Computed values

Q: What does r²SCAN give for MoBe8Ge4Si3P16 [No. 82] (remark: the magnetic order is undecided)?
A: The magnetic moment per atom is 0.1 μB/atom.

Task: estimate the r²SCAN result for SiTe3 [No. 62].
Answer: atomic volume 36 Å^3/atom

Task: estimate the r²SCAN result for YMn2Ga5 [No. 139].
Answer: magnetic moment per atom 0.0 μB/atom

Q: What does r2SCANh give for a neutral N vacancy in ZnTiN2 [No. 33] (N-rich growth conditions)?
A: The formation energy is 3.7 eV.

Q: What does r²SCAN give for Ra2Nb5O9 [No. 123]?
A: The calculated density is 8.06 g/cm3, the decomposition energy (negative if stable) is -13 meV atom⁻¹, the cohesive energy Ec is 6.55 eV per atom and the density of states at the Fermi energy is 0.14 per eV per atom.

Task: estimate the r²SCAN result for Ta24W7Fe [Fmmm] (remark: the magnetic order is undecided).
Answer: magnetic moment per atom 0.0 μB/atom

Task: estimate the r²SCAN result for SrCu4In2 [No. 140].
Answer: atomic volume 19 Å^3/atom

Q: What does r²SCAN give for H in an interstitial position in C49 HfSi2?
A: The H–host binding energy for a single guest atom is -1.12 eV, the volume change on inserting one H atom is 3.0 Å³ and the change in total magnetic moment of the cell on adding one H atom is 0.00 μB.

Q: What does the study of a defect in HSE06 (with r2SCAN's lattice and size correction) give for Cu in an interstitial position in Sr2GeO4 [No. 33]?
A: The HSE06 donor charge transition level below the conduction band minimum is 1.29 eV, the defect acceptor charge transition level (CTL) relative to EV from the HSE06 hybrid functional is 4.19 eV and the deepest defect transition level measured from the nearer of the VBM and CBM (HSE06) is 1.75 eV.

Q: What does LDA give for MAX-phase Zr2InN(0001)?
A: The E_surf is 2.0 J m-2.

Q: What does r²SCAN give for Mn2FeCo(110) [No. 216] (remark: on (110), nearest to Co)?
A: The r2SCAN dissociative adsorption energy of H2 (adjacent fragments) is -1.11 eV.

Q: What does r²SCAN give for TiNbB2(001) [No. 38]?
A: The E_surf is 2.7 J m-2.